Simulation summary

crystal, case, method, remark, result
"dried a-SiO2 with strained, exposed Si sites and 1.4 free OH/nm²", "bis(cyclopentadienyl)ruthenium adsorbed, lateral cell area: 1.45 nm²", rev-vdW-DF2//r²SCAN+rVV10, not checked against measurements; one patch of a glass that a learned potential made; the slab has a lower form, molecular adsorption energy (negative if bound) -0.73 eV
"OH-covered m-HfO2(-111) (terminal hydroxyls: 2.3 nm⁻², bridging hydroxyls: 2.3 nm⁻²)", "reaction Hf(NMe2)4 → Hf(NMe2)3* + NMe2* (Hf(NMe2)4 = tetrakis(dimethylamido)hafnium) at a full inhibitor layer of aniline (bound by aniline + OH* → C6H6N* + H2O; 4.6 per nm²), less one molecule per cell,, lateral cell area: 1.31 nm²", ωB97M-V//r²SCAN+rVV10, "not checked against measurements; from a constrained structure, not a true saddle", "transition-state energy (relative to the separated reactants) 3.05 eV; activation barrier (from the adsorbed state) 3.92 eV; shift of the transition-state energy by the inhibitor (inhibited less uninhibited surface, each at its best site) 5.58 eV"
bare W(110) surface, "reaction SiH3(NSi2H6) → SiH3(NSi2H6)* (between the inhibitors) at a full inhibitor layer of aniline (bound by aniline → C6H6N* + ½ H2; 2.7 per nm²), supercell area 1.48 nm², p_gas = 10 Pa", transition-state theory on optB88-vdW//r²SCAN+rVV10, "not checked against measurements; from a constrained structure, not a true saddle; the inhibitors move aside, over an unknown barrier; the top may be a constrained point on the way into the layer; with estimated vibrations", "log10 of the net rate per site in s⁻¹, ignoring competing reactions (150 °C) 3.7; log10 of the net rate per site in s⁻¹, ignoring competing reactions (250 °C) -0.1; log10 of the net rate per site in s⁻¹, ignoring competing reactions (350 °C) -2.9"
bare (100) face of TiN, "HfCl4 adsorbed on a full inhibitor layer of bis(dimethylamino)dimethylsilane (bound by SiMe2(NMe2)2 → SiC4H12N* + C2H6N*; 1.1 per nm²), less one molecule per cell,, lateral cell area: 1.78 nm²", r²SCAN+rVV10, not checked against measurements, molecular adsorption energy (negative if bound) -3.75 eV